clean (110) surface of tungsten, reaction MoO2Cl2 → MoOCl2* + O* at a full inhibitor layer of ethanol (bound by EtOH → C2H5O* + ½ H2; 6.7 per nm²), less one molecule per cell,, 1.48 nm² supercell, gas pressure 10 Pa by transition-state theory on r2SCAN+rVV10 (remark: not checked against measurements; from a constrained structure, not a true saddle; the adsorbed precursor is ionized, so this holds only at about one per cell; the reference layer relaxed to a lower form; the top may be a constrained point on the way into the layer; the top of the way in, as none of the reaction's own was located; with estimated vibrations) => log10 of the attempt frequency for reaction from the adsorbed state in s⁻¹ at 400 °C 12.2, log10(k/s⁻¹) from the adsorbed state at 400 °C 12.2
clean (100)-oriented TiN surface, reaction RuCpEt(CO)2 → Ru(C5H5)Et(CO)* + CO* (RuCpEt(CO)2 = dicarbonyl(cyclopentadienyl)(ethyl)ruthenium) at a full inhibitor layer of acetylacetone (enol) (bound by Hacac → C5H7O2* + ½ H2; 3.4 per nm²), less one molecule per cell,, 1.78 nm² supercell, gas pressure 10 Pa by transition-state theory on r2SCAN+rVV10 (remark: not checked against measurements; an unconfirmed saddle; its electronic state is in doubt; with estimated vibrations) => log10 of the attempt frequency for reaction from the adsorbed state in s⁻¹ at 250 °C 12.0, log10(k/s⁻¹) from the adsorbed state at 250 °C -6.1